Computed values

Experiment gives BiFeO3 (perovskite) a saturation moment per atom of 0.01 μB (in a saturating field, 5 K, weak ferromagnetism of canted antiferromagnet, epitaxial film, SQUID magnetometry). With r2SCAN+rVV10, we obtain for tetragonal bismuth ferrite (uniaxially strained by +2.4% along [110], zero transverse strain) a net magnetization of 0.0 μ_B/atom. When SnSe (Pnma) is measured, the band gap is 0.9 eV (orthorhombic). Calculations on alpha-tin selenide with GAM yield a calculated bandgap of 0.7 eV. Calculations on Zr4P (Pm-3m) with HSE06 hybrid DFT yield a V/N of 23 Å³ per atom. With DFT (PBEsol), we obtain for NaGaGeO4 (I-4) an electron effective mass of 0.41 m0. With DFT (PBEsol), we obtain for RbCaSbCl6 (P312) a G_VRH of 4.94 GPa, a Young's modulus E in the Hill approximation of 13.18 GPa, an elastic modulus C11 of 27.10 GPa, an elastic modulus C12 of 16.77 GPa and an elastic modulus C13 of 9.54 GPa. Calculations on Mo2WRu4Co (C2/m) with DFT (PBEsol) yield a V/N of 14 Å³ per atom. Calculations on ZnBi2O6 (Pnnm) with HSE06 hybrid DFT yield a lowest photon energy hν with α ≥ 10 μm⁻¹ of 1.897 eV, a R(589 nm) of 23.24 %, a refractive index at 589 nm of 2.727, a k (589 nm) of 0.566, a refractive index at 193 nm of 1.781 and a k (193 nm) of 0.604. With rVV10, we obtain for FeIr6Cu (P4/mmm) (-1.2% uniaxial strain along [110]) a net magnetization of 0.4 μ_B/atom. With OFR2, we obtain for VWTi2C4 (R-3m) a ΔEf of -0.7 eV per atom. Calculations on a 2D sheet of ScSb3Se4Te2 (+3% in-plane uniaxial strain perpendicular to the shortest lattice vector) with DFT-LDA yield a directionally averaged hole effective mass (harmonic mean) of 0.575 m0. With r2SCAN-L, we obtain for Ta4Mo3W (P4/mmm) (on the lattice of Ta4Nb3W) a density of states within about 0.2 eV of the Fermi energy of 0.841 states/eV per atom. Calculations on Ag2LiSbTe4 (I-42m) with MACE-MPA-0 (machine-learned potential) (remark: without LO-TO splitting) yield a top zone-centre optical mode of 287 cm⁻¹.